ordered Cd<sub>0.5</sub>Zn<sub>0.5</sub>Te in P3m1, Te vacancy (VTe), Wyckoff site 1b, x = 1/3, y = 2/3, z = 0.85 by r2SCAN+rVV10 with HSE06 band edges (remark: further charges may be stable) => zero-phonon line energy E<sub>ZPL</sub> for capture of a hole by the defect with charge -2 1.42 eV, relaxation energy for hole capture in charge state -2 0.26 eV, average vibrational quantum for hole capture by a center of charge -2 16 meV, Huang–Rhys factor (lower bound) for hole capture in the -2 charge state 15.6, classical activation energy for non-radiative capture of a hole by the defect with charge -2 1.30 eV, E<sub>em</sub> (radiative h⁺ capture, initial charge -2) 1.16 eV
InLaGeS<sub>4</sub> in P2<sub>1</sub>, Fe replacing Ge (FeGe) by r2SCAN+rVV10 with HSE06 band edges => zero-phonon line energy E<sub>ZPL</sub> for capture of a hole by the defect with charge -2 1.55 eV, relaxation energy for hole capture in charge state -2 0.43 eV, average vibrational quantum for hole capture by a center of charge -2 26 meV, Huang–Rhys factor (lower bound) for hole capture in the -2 charge state 16.8, classical activation energy for non-radiative capture of a hole by the defect with charge -2 0.73 eV, E<sub>em</sub> (radiative h⁺ capture, initial charge -2) 1.12 eV